We ran r2SCAN on Br on the S site (Br_{S}) (site 1 of 2) in 4H-ZnS (1 in 16) and found that its energy of substitution is 2.46 eV.
We ran BLYP+D3 on Li on the K site (Li_{K}) in cubic RbKHgTe (space group #216) (1 in 8) and found that its energy of substitution is 0.74 eV.
When Ti on the W site (Ti_{W}) in tetragonal Ta3W (space group #123) (1 in 8) is calculated with PBEsol, the energy of substitution is 0.25 eV.
When Pb on the In site (Pb_{In}) (site 2 of 3) in triclinic In5GaSb6 (space group #1) (1 in 15) is calculated with r2SCAN (remark: doubtful: it includes the strain energy of another functional's geometry), the energy of substitution is 1.02 eV.
When P on the Se site (P_{Se}) (2-fold site) in orthorhombic Ag2TeSe4 (space group #55) (1 in 16) is calculated with PBEsol, the energy of substitution is 0.01 eV.
We ran SevenNet-l3i5 (machine-learned potential) on Au substituting for Cu in Zr4CuAs (space group P4/mcc) (1 in 4) and found that its energy of substitution is -0.84 eV.
We ran r2SCAN on Hf on the Ta site (Hf_{Ta}) (site 2 of 3) in tetragonal TiTa3Mo4 (space group #123) (1 in 12) and found that its energy of substitution is 0.64 eV.
We ran r2SCAN+SOC on S on the P site (S_{P}) (site 2 of 2) in monoclinic Ga3Al2P3Sb2 (space group #8) (1 in 9) (remark: doubtful: it includes the strain energy of another functional's geometry) and found that its energy of substitution is 0.44 eV.
When Ru on the Au site (Ru_{Au}) in tetragonal Nb3Au2 (space group #139) (1 in 10) is calculated with r2SCAN, the energy of substitution is 0.46 eV.
We ran r2SCAN+D3(BJ) on P substituting for S (site 2 of 4) in NbWV2S8 (space group Imm2) (1 in 16) and found that its energy of substitution is 1.54 eV.
We ran HSE06 on Ag on the Zn site (Ag_{Zn}) in tetragonal HgZnSe2 (space group #115) (1 in 8) and found that its energy of substitution is 2.22 eV.
We ran r2SCAN on Ru on the Si site (Ru_{Si}) in cubic SiC2N4 (space group #224) (1 in 8) and found that its energy of substitution is 6.68 eV.
When Te on the Se site (Te_{Se}) (site 2 of 3) in orthorhombic Cd2Zn4S3Se3 (space group #25) (1 in 6) is calculated with PBEsol, the energy of substitution is 0.68 eV.
We ran HSE06 on F on the O site (F_{O}) in hexagonal BaAuO2 (space group #194) (1 in 16) (remark: doubtful: the cells may be in different spin or electronic states, so their differences needn't come from the stated change) and found that its energy of substitution is -3.38 eV.
We ran SevenNet-0 (machine-learned potential) on Cl substituting for B in Cr2B (space group I4/mcm) (1 in 8) and found that its energy of substitution is 6.78 eV.
When Te substituting for Sb (site 5 of 6) in Ga5AlSb6 (space group Pm) (1 in 12) is calculated with HSE06 (remark: doubtful: it includes the strain energy of another functional's geometry), the energy of substitution is 0.57 eV.
We ran PBEsol on Ti on the Sc site (Ti_{Sc}) in monoclinic ScTe2 (space group #12) (1 in 10) and found that its energy of substitution is 1.11 eV.
We ran PBEsol on Hf on the Zr site (Hf_{Zr}) in tetragonal ScZrBi (space group #139) (1 in 10) and found that its energy of substitution is 0.32 eV.
When K on the Ce site (K_{Ce}) in hexagonal CeNi2Al3 (space group #191) (1 in 6) is calculated with MS1 (remark: doubtful: it includes the strain energy of another functional's geometry), the energy of substitution is 3.94 eV.
When I on the Te site (I_{Te}) in triclinic Pb4S2SeTe (space group #2) (1 in 4) is calculated with PET-MAD-S 1.6 (machine-learned potential), the energy of substitution is -0.13 eV.
We ran r2SCAN+rVV10 on Se on the Ga site (Se_{Ga}) in tetragonal Ga2S2Te (space group #109) (1 in 12) (remark: doubtful: it includes the strain energy of another functional's geometry) and found that its energy of substitution is 3.64 eV.
We ran PET-MAD-S 1.6 (machine-learned potential) on Cl substituting for Se (site 4 of 10) in Nb3Se5 (space group P1) (1 in 30) and found that its energy of substitution is 0.13 eV.
When Au substituting for Ag in Ti3Ag (space group P4/nmm) (1 in 8) is calculated with r2SCAN, the energy of substitution is -0.73 eV.
We ran r2SCAN+SOC on Sc on the Ca site (Sc_{Ca}) in tetragonal Ca4GeP (space group #123) (1 in 16) (remark: doubtful: it includes the strain energy of another functional's geometry) and found that its energy of substitution is 0.61 eV.
We ran PBEsol on Ga on the Al site (Ga_{Al}) in cubic Ti7Al (space group #225) (1 in 4) and found that its energy of substitution is -0.27 eV.
We ran optB86b-vdW on Sn substituting for P (site 1 of 2) in CaP (space group P-62m) (1 in 18) (remark: doubtful: it includes the strain energy of another functional's geometry) and found that its energy of substitution is 2.11 eV.
When P substituting for As (site 1 of 7) in InAl7As7Sb (space group Cm) (1 in 21) is calculated with HSE06 (remark: doubtful: it includes the strain energy of another functional's geometry), the energy of substitution is -0.08 eV.
We ran optB88-vdW on Zr on the La site (Zr_{La}) in tetragonal LaIrAl6 (space group #123) (1 in 4) (remark: doubtful: it includes the strain energy of another functional's geometry) and found that its energy of substitution is 1.74 eV.
We ran HSE06 on Re on the Sc site (Re_{Sc}) in zircon-type ScVO4 (1 in 6) (remark: doubtful: it includes the strain energy of another functional's geometry) and found that its energy of substitution is 8.97 eV.
We ran r2SCAN on Li on the Cu site (Li_{Cu}) (4-fold site) in orthorhombic La2PdCu3As4 (space group #21) (1 in 9) and found that its energy of substitution is -1.19 eV.
When Ga on the B site (Ga_{B}) in wurtzite BN (1 in 36) is calculated with PET-MAD-S 1.6 (machine-learned potential), the energy of substitution is 4.21 eV.
When Cu on the Ta site (Cu_{Ta}) in 2H-TaSe2 (1 in 8) is calculated with optB88-vdW (remark: doubtful: it includes the strain energy of another functional's geometry), the energy of substitution is 2.78 eV.